At the DFT-LDA level, the (001) surface of Sr2CuO4 (space group I4/mmm) (18.1 Å film) shows a calculated band gap of 0.00 eV.